[GGA-PBEsol] Fe2CoNiGe8 [Immm], +1.6% biaxial strain in the (010) plane, other dimensions held: density of states within about 0.4 eV of the Fermi energy = 0.397 states/eV per atom, near-E_F spin polarization = 21.57 %, maximum local spin moment = 0.682 Bohr magnetons, total energy per atom referenced to zero strain = 8.028 meV atom⁻¹, average of the two in-plane principal stresses (tension taken as positive) = 4.638 GPa
[r²SCAN] W3NbSe8 [P-6m2]: density of states within about 0.4 eV of the Fermi energy = 0.228 states/eV per atom
[GGA-PBEsol] MoWCoNi2Si4 [C2]: density of states within about 0.4 eV of the Fermi energy = 0.518 states/eV per atom
[r²SCAN] Hf3Zr2VN6 [P3m1], +1% biaxial strain in the (0001) plane: density of states within about 0.4 eV of the Fermi energy = 0.416 states/eV per atom, total energy per atom referenced to zero strain = 4.334 meV atom⁻¹, average of the two in-plane principal stresses (tension taken as positive) = 5.748 GPa
[GGA-PBEsol] Zr12AlSi5C6 [P-62m]: density of states within about 0.4 eV of the Fermi energy = 0.341 states/eV per atom
[GGA-PBEsol] Zr3RuZn2 [I4/mmm], I4/mmm order with 56% unlike pairs: density of states within about 0.4 eV of the Fermi energy = 0.540 states/eV per atom, ΔE relative to the P4/mmm configuration = 28.69 meV atom⁻¹
[HSE] Ba2Mg4Ni2ZnCd [P4mm], on the lattice of Ba2Mg4Au2ZnCd (remark: doubtful): density of states within about 0.4 eV of the Fermi energy = 0.584 states/eV per atom
[LDA] IrMn [P4/mmm]: density of states within about 0.4 eV of the Fermi energy = 1.023 states/eV per atom, maximum local spin moment = 1.425 Bohr magnetons